amorphous Ru50Ti50 with one Ru atom replaced by Zr, averaged over sites
functional: DFT-r2SCAN
remark: a learned potential made the glass
QTAIM charge of Zr: 0.89 e
V_Bader(Zr): 15.7 Å3
on-site magnetic moment of Zr: 0 μB
nearest-neighbor distance of Zr: 2.56 Å

m-HfO2, (Ta_Hf + Zr_Hf) complex, charge +1, atom: Zr with 7 O at 2.03 to 2.33 Å, part of the defect
functional: DFT-r2SCAN
QTAIM atomic charge of Zr in the ground state: 2.66 e

baddeleyite (ZrO2), (Ge_Zr + Hf_Zr) complex, q = -2
functional: DFT-r2SCAN
Bader effective charge of an individual Zr atom at a distance of 4.4 Å from the defect center: 2.66 e
Bader effective charge of an individual O atom at a distance of 5.9 Å from the defect center: -1.30 e

alpha-quartz SiO2 [P3221, trigonal], (S_O + Zr_Si) complex, charge +2, atom: Zr with 6 O at 1.89 to 2.49 Å and 1 S at 3.02 Å, part of the defect
functional: DFT-r2SCAN
QTAIM atomic charge of Zr in the ground state: 2.64 e

Ti2CN [I41/amd, tetragonal], Zr_Ti, ordered alloy
functional: DFT-r2SCAN
q_Bader(Zr): 2.05 e
atomic magnetic moment of zirconium: 0 μB
relaxation volume: 6.2 Å3
minimum Zr-N distance: 2.20 Å
minimum Zr-C distance: 2.21 Å

MoP [P-6m2], Zr migration by the vacancy mechanism, on Mo's site, paired with a vacancy of Mo
functional: DFT-r2SCAN
remark: a structure wasn't relaxed in its final electronic state
Q_Bader(Zr), lowest-energy state: 1.61 e
magnetic moment of the zirconium atom in the minimum-energy configuration: 0 μB
relaxation volume in the lowest-energy state: 5.1 Å3
d_min(Zr-P) in the lowest-energy configuration: 2.53 Å
d_min(Zr-Mo) in the lowest-energy configuration: 3.20 Å